[r²SCAN ΔSCF on r²SCAN+rVV10 geometries] amorphous Si3N4 with NH2 and NH surface densities of 4.3 and 4.3 nm⁻², respectively, C atom (in C4F5; bonded to 2 F and C) of reacted hexafluorobutadiene (split into C4F5 (on N) and F (on Si)), θ = 0.86 nm⁻² (remark: not checked against measurements; one small patch, and a learned potential made the glass; the surface is metastable, as it has a lower form; other products may be lower): ΔBE_initial-state(C 1s) vs. C bonded to 2 F and C in C4F6(g) = -1.34 eV
[CCSD(T)//ωB97X-D3(BJ)] dissociative ionization of gaseous BHFCl into BFCl + H⁺ + 2 e⁻ by electron impact (remark: not checked against measurements): reaction threshold energy from thermochemistry at 0 K = 18.13 eV
[r²SCAN ΔSCF on r²SCAN+rVV10 geometries] Si(100)-(2×1), with one Cl on each dimer atom, surface Si atom (bonded to Cl and Si, and to 2 F of the adsorbate; level with the adsorbate-free surface's top heavy atom) beside reacted NF3 (split into N (on Si) and 3 × F (on Si)), coverage 0.85 per nm² (remark: other products may be lower): BE(Si 2p3/2) relative to E_vac of the surface prior to adsorption (single-line experimental calibration) = 108.19 eV, EB(Si 2p3/2) − EB(substrate Si 2p3/2) = 3.26 eV, initial-state component of the Si 2p3/2 binding energy shift with respect to the substrate line = 1.71 eV, final-state term of ΔEB(Si 2p3/2) relative to the substrate peak = 1.55 eV
[harmonic transition-state theory on rev-vdW-DF2] reaction of adsorbed RuCl2(CO)3 with adsorbed SiH3 to form adsorbed RuCl(CO)3 and SiH3Cl on Ru(0001) (remark: this method missed its lab check on barriers; only an estimate, as no saddle converged; a reactant or product has no intact minimum): log10 of the site-normalized forward rate constant in s⁻¹ at unit coverages, 200 °C = 2.2, log10 of the site-normalized forward rate constant in s⁻¹ at unit coverages, 300 °C = 3.9, log10 of the site-normalized forward rate constant in s⁻¹ at unit coverages, 400 °C = 5.0
[transition-state theory on ωB97M(2)//PBE0-D3(BJ)] gas-phase reaction Ir(C5Me5)(cod) + NH3 → Ir(NH2)(cod) + C5Me5H, cod: 1,5-cyclooctadiene (remark: not checked against measurements; the saddle lies below the separated products; the functionals disagree widely; a species has a lower, rearranged form; the barrier from the reactants' complex may be much higher): log10 of the reaction frequency per molecule (s⁻¹) in 100 Pa of co-reactant at 200 °C = -20.5, log10 of the reaction frequency per molecule (s⁻¹) in 100 Pa of co-reactant at 300 °C = -16.4, log10 of the reaction frequency per molecule (s⁻¹) in 100 Pa of co-reactant at 400 °C = -13.8
[ωB97X-D3(BJ)] gaseous InCl3(OMe2)⁺, doublet, cation of: trichloro(dimethyl ether)indium: minimum center–ligand bond length r(In–Cl) = 2.244 Å, longest center-to-ligand In–Cl distance = 2.393 Å, r(In-O) = 2.127 Å, smallest Cl–In–Cl bond angle = 68 degrees, widest angle at indium between two In–Cl bonds = 134 degrees, smallest Cl–In–O bond angle = 102 degrees
[PBE0-D3(BJ)//ωB97X-D3(BJ)] gas-phase dissociative electron attachment e⁻ + Co(MeCp) → Co + MeCp⁻ (remark: not checked against measurements): reaction threshold energy from thermochemistry at 0 K = 1.12 eV
[rev-vdW-DF2] CH3OH(ads) → CH3O(ads) + H(ads) on the Rh(111) surface (remark: not checked against measurements): reaction energy relative to isolated adsorbed species, without coadsorbate interactions = -0.20 eV
[ωB97M-V/C-PCM//B3LYP-D4 with no outer waters] [V(H2O)6]³⁺(aq) + Cl⁻(aq) ⇌ [VCl(H2O)5]²⁺(aq) + H2O (remark: the same calculation in ωB97M-V/SMD missed its lab check): binding constant expressed as log10 K at 25 °C = 13.4
[r²SCAN+rVV10//rev-vdW-DF2] H-elimination step cyclo[CH(CH2CH3)CH2CH2CH2CH2]* → cyclo[C(CH2CH3)CH2CH2CH2CH2]* + H* on a CoAl(110) slab with Al/Co termination (remark: the same calculation in rev-vdW-DF2 missed its lab check; the slab's lower magnetic state isn't used): activation energy from the adsorbed reactant = 0.95 eV, apparent activation barrier, referenced to the gas-phase reactant = 0.10 eV
[ωB97M-V//PBE0-D3(BJ)] the gas-phase reaction WOF4(py) → WOF4 + pyridine, py: pyridine (remark: this method missed its lab check): BDE_298 = 113.8 kJ/mol, reaction Gibbs energy, ΔrG, at T = 298 K and p = 1 bar = 65 kJ/mol, reaction Gibbs energy, ΔrG, at T = 500 K and p = 1 bar = 29 kJ/mol, reaction Gibbs energy, ΔrG, at T = 700 K and p = 1 bar = -5 kJ/mol
[DFT (r2SCAN)] F_O in amorphous In-Ga-Zn-O (In:Ga:Zn = 2:1:1), O site, d(O–Zn) = 1.91, 1.95 Å and d(O–In) = 2.18, 2.28 Å in the pristine structure (remark: a learned potential made the glass; not checked against measurements; one site in one model): ΔE_rxn of O vacancy filling (½F2 reference, charge 0 → +1, EF = EC, negative when favored) = -5.05 eV, ΔE_rxn of O vacancy filling (½F2 reference, charge +2 → +1, EF = EC, negative when favored) = -4.60 eV